First-principles data

formula, space group, system, functional, density of states within about 0.2 eV of the Fermi level [states/eV per atom], spin polarisation near the Fermi level [%], largest spin moment on one atom [μB]
trigonal Ni2CoFe, #164, "(11-20)-oriented surface, 7.4 Å slab", EV93, 1.202, -73.23, 3.009